First-principles data

| compound | functional | remark | result |
|---|---|---|---|
| gas-phase reaction SiH2Me2 + HF → SiHMe2F + H2 | ωB97M(2)//PBE0-D3(BJ) | - | ΔH_rxn at 298 K -132.3 kJ/mol |
| gas-phase reaction GaEtCl2 → GaHCl2 + C2H4 | r²SCAN-D4//PBE0-D3(BJ) | not checked against measurements | ΔH_rxn at 298 K 131.8 kJ/mol |
| gas-phase reaction Al(CH3)2I → Al(CH3)2 + I | RPBE//PBE0-D3(BJ) | not checked against measurements | Δ_rH(298 K) 323.3 kJ/mol |
| gas-phase reaction TaH5 + HF → TaH4F + H2 | ωB97M-V//PBE0-D3(BJ) | - | ΔH_rxn at 298 K -221.3 kJ/mol; reaction Gibbs energy, Δ_rG, at T = 298 K and p = 1 bar -217 kJ/mol; reaction Gibbs energy, Δ_rG, at T = 500 K and p = 1 bar -214 kJ/mol; reaction Gibbs energy, Δ_rG, at T = 700 K and p = 1 bar -212 kJ/mol |